First-principles data

trigonal Co3Fe2Pt (space group P-3m1, trigonal), V_{Co}^0 defect (11-fold site), 36-atom supercell, referenced to the pure elements
functional: r2SCAN meta-GGA
defect formation energy: 1.2 eV